Computed values

Crystal	Space group	Theory	Volume [Å³/atom]
Ge2ZrTiO6	I4mm	DFT-PBEsol	13.1